Computed values

cubic potassium hexachlororhenate(IV) by r2SCAN+rVV10 => crystal density 3.45 g/cm3, formation energy with respect to competing phases -102 meV per atom, cohesive energy (E_coh) 3.60 eV/atom [experimental value: density = 3.34 g/cm³]
CaLaFeO4 [P4/nmm] by r2SCAN+U+rVV10 => crystal density 5.46 g/cm3, formation energy with respect to competing phases 65 meV per atom
LaInGa [P63/mmc] by r2SCAN => crystal density 6.67 g/cm3, formation energy with respect to competing phases 43 meV per atom, cohesive energy (E_coh) 3.76 eV/atom, Fermi-level density of states 0.45 per eV per atom
Sr2PdO3 [Immm] by PBE => crystal density 5.90 g/cm3, formation energy with respect to competing phases -28 meV per atom, cohesive energy (E_coh) 4.76 eV/atom [experimental value: density = 6.06 g/cm³ (X-ray density, X-ray powder diffraction)]
Li4ZnF6 [R3] by r2SCAN => crystal density 3.39 g/cm3, cohesive energy (E_coh) 4.17 eV/atom
V6Co16Si7 [Fm-3m] by r2SCAN => crystal density 7.34 g/cm3, formation energy with respect to competing phases 109 meV per atom, cohesive energy (E_coh) 5.01 eV/atom, Fermi-level density of states 0.70 per eV per atom
RbSrBrCl2 [P4/mbm] by r2SCAN+rVV10 => crystal density 3.11 g/cm3, formation energy with respect to competing phases 55 meV per atom, cohesive energy (E_coh) 3.88 eV/atom
Mg10O10S [P2] by r2SCAN+rVV10 => crystal density 3.42 g/cm3, formation energy with respect to competing phases 37 meV per atom, cohesive energy (E_coh) 5.21 eV/atom
NaLiZnO2 [P3m1] by r2SCAN => crystal density 3.95 g/cm3, formation energy with respect to competing phases -11 meV per atom, cohesive energy (E_coh) 3.68 eV/atom
Tb2Ir2CuZn [C2/m] by r2SCAN => crystal density 13.25 g/cm3, Fermi-level density of states 0.506 per eV per atom
Na3CuFe2O6 [C2/m] by r2SCAN+U => crystal density 4.52 g/cm3, formation energy with respect to competing phases 18 meV per atom
MgHf3Os2Cu [I4mm] by r2SCAN => crystal density 13.30 g/cm3, formation energy with respect to competing phases 87 meV per atom, cohesive energy (E_coh) 6.26 eV/atom, Fermi-level density of states 0.53 per eV per atom